First-principles data

compound  space group  method  result  observed
trigonal Pd₂Sn₂ThY  P3m1, No. 156  r²SCAN  density 9.08 g cm⁻³; E_compound − E_competing phases 47 meV atom⁻¹; E_coh 5.05 eV atom⁻¹; density of states at the Fermi energy 0.46 per eV per atom  -
cubic ClLi  Pm3̄n, No. 223  r²SCAN  density 1.38 g cm⁻³; E_compound − E_competing phases 53 meV atom⁻¹; E_coh 3.45 eV atom⁻¹  ClLi (Fm-3m): density = 2.068 g/cm³ (single crystal, 295 K); ClLi (NaCl type, Fm-3m): cohesive energy = 3.58 eV per atom
hexagonal In₂La  P6/mmm, No. 191  r²SCAN  density 7.21 g cm⁻³; E_compound − E_competing phases 16 meV atom⁻¹; E_coh 3.56 eV atom⁻¹; density of states at the Fermi energy 0.54 per eV per atom  -
rhombohedral CF₂Y  R3̄m, No. 166  r²SCAN+D4  density 4.49 g cm⁻³; E_compound − E_competing phases 232 meV atom⁻¹  -
hexagonal ScZn₂  P6₃/mmc, No. 194  r²SCAN  density 5.89 g cm⁻³; E_compound − E_competing phases 18 meV atom⁻¹; E_coh 2.71 eV atom⁻¹; density of states at the Fermi energy 0.75 per eV per atom  -
trigonal B₂OsRu  P3̄m1, No. 164  r²SCAN  density 12.74 g cm⁻³; E_compound − E_competing phases 62 meV atom⁻¹; E_coh 6.92 eV atom⁻¹; density of states at the Fermi energy 0.51 per eV per atom  -
orthorhombic ReSi₄V  F222, No. 22  r²SCAN  density 7.67 g cm⁻³; E_compound − E_competing phases 85 meV atom⁻¹; E_coh 5.50 eV atom⁻¹; density of states at the Fermi energy 0.11 per eV per atom  -
K2LiCuSi4  Ama2  r²SCAN  density 2.06 g cm⁻³; E_compound − E_competing phases 67 meV atom⁻¹; E_coh 3.33 eV atom⁻¹  -
scheelite-type IO₄Rb  -  r²SCAN  density 4.01 g cm⁻³; E_compound − E_competing phases 93 meV atom⁻¹; E_coh 2.98 eV atom⁻¹  density = 3.918 g/cm³ (tetragonal, given as specific gravity)
rhombohedral Ba₃Bi₄KO₁₂  R3̄m, No. 166  r²SCAN  density 7.59 g cm⁻³; E_compound − E_competing phases 5 meV atom⁻¹; E_coh 4.33 eV atom⁻¹; density of states at the Fermi energy 0.09 per eV per atom  -
tetragonal B₂Co₂Mg  I4/mmm, No. 139  r²SCAN  density 5.67 g cm⁻³; E_compound − E_competing phases -1 meV atom⁻¹; E_coh 4.92 eV atom⁻¹; density of states at the Fermi energy 0.21 per eV per atom  -
TcO2  P21/c  r²SCAN  density 6.67 g cm⁻³; E_compound − E_competing phases -233 meV atom⁻¹; E_coh 5.65 eV atom⁻¹  density = 6.9 g/cm³
hexagonal Be₃DyIr₂  P6/mmm, No. 191  r²SCAN  density 11.52 g cm⁻³; density of states at the Fermi energy 0.579 per eV per atom  -
orthorhombic BeBrCl  Cmmm, No. 65  r²SCAN+rVV10  density 2.97 g cm⁻³; E_compound − E_competing phases 8 meV atom⁻¹; E_coh 3.64 eV atom⁻¹  -
chalcopyrite GaLiTe₂  I4̄2d, No. 122  r²SCAN  density 4.58 g cm⁻³; E_compound − E_competing phases -30 meV atom⁻¹; E_coh 2.98 eV atom⁻¹  -
rhombohedral GaGeTe  R3̄m, No. 166  r²SCAN+rVV10  density 5.38 g cm⁻³; E_compound − E_competing phases -2 meV atom⁻¹  density = 5.46 g/cm³ (rhombohedral, calculated from lattice parameters, X-ray)